According to r2SCAN, orthorhombic ordered Mg0.5Cd1.5InBi [Fmmm, orthorhombic] has an avg. distance from Cd to its 12 NNs of 3.354 Å.